DFT results

fluorinated monoclinic HfO2(-111) with a surface F density of 18.3 × 10¹⁴ cm⁻², surface F atom (bonded to Hf; 0.5 Å below the adsorbate-free surface's top heavy atom) beside intact adsorbed MeOH, coverage 0.76 per nm² / r2SCAN+rVV10 (remark: the surface is metastable, as it has a lower form; a bond of the surface opens) / bond distance R(F–Hf) 1.91 Å